Simulation summary

Crystal & Space group & System & Theory & Remark & Result \\
\hline
C2N2O6Se2 & C2/c & - & rVV10 & - & V/N 14.1 Å^3/atom \\
TiNb₆Ga & Amm2 & - & HSE06 hybrid DFT & - & D(E) averaged from about 0.2 eV below to about 0.2 eV above EF 0.808 states/eV per atom \\
CuAl₂O₄ spinel & - & +1% strain along [111], no Poisson relaxation & MACE-MPA-0 (machine-learned potential) & - & E_strain 0.915 meV/atom; axial stress under uniaxial loading (tensile positive) 2.983 GPa \\
KBaAs & F-43m & - & r2SCAN meta-GGA & - & bulk modulus B 24 GPa \\
Zr₂Ni₂Cu & C2/c & - & EAM (force field) & - & GH 44.86 GPa; Hill-averaged Young's modulus 120.9 GPa; Poisson's ratio (Voigt–Reuss–Hill average) 0.348; longitudinal sound velocity vl (polycrystalline) 4.845 km/s; polycrystalline shear wave velocity 2.340 km/s; ΘD (elastic) 319.4 K \\
CuCl₂ & - & 2D sheet, in-plane uniaxial ε = +2.4%, ⊥ shortest lattice translation & DFT (PBEsol) & - & electron affinity χ 6.34 eV \\
Rb₂MnBr₄ & Fmmm & - & DFT (PBEsol) & - & V/N 33.1 Å^3/atom \\
MnSnSe₄ & P2/m & UUDD spin arrangement & r²SCAN+rVV10 & doubtful & energy relative to the ferromagnetically initialized state 29.76 meV per Mn atom \\
In₆PAs₅ & C222 & under biaxial strain of +2% in the (100) plane & DFT (PBEsol) & - & V/N 28.0 Å^3/atom \\
Ni6NAsBi2 & Fm-3m & - & MACE-MPA-0 (machine-learned potential) & without LO-TO splitting & highest-frequency Γ mode without LO–TO splitting 555 cm^-1 \\
Sn₂GeS₆ & R-3 & external pressure of 3 GPa & r²SCAN+rVV10 & - & relative volume change -7.304 % \\
Sr4SeTe3 & Cmmm & +2.4% uniaxial strain along [100] & DFT (PBEsol) & - & hole conductivity effective mass (directional harmonic mean) 0.352 m0; E_strain 2.923 meV/atom; axial stress under uniaxial loading (tensile positive) 1.153 GPa \\